1. tetragonal Ga5 La1 Rh1 (P4/mmm): DFT (r2SCAN) ε_2 at 0.5 eV excluding the intraband (Drude) term 43, ε_2 at 0.75 eV excluding the intraband (Drude) term 36, ε_2 at 1 eV excluding the intraband (Drude) term 31, ε_2 at 1.25 eV excluding the intraband (Drude) term 29, ε_2 at 1.5 eV excluding the intraband (Drude) term 27, ε_2 at 2 eV excluding the intraband (Drude) term 23
2. hexagonal Ag3 La3 Mg2 (P63/mcm): DFT (r2SCAN) ε_2 at 0.5 eV excluding the intraband (Drude) term 85, ε_2 at 0.75 eV excluding the intraband (Drude) term 57, ε_2 at 1 eV excluding the intraband (Drude) term 37, ε_2 at 1.25 eV excluding the intraband (Drude) term 30, ε_2 at 1.5 eV excluding the intraband (Drude) term 27, ε_2 at 2 eV excluding the intraband (Drude) term 15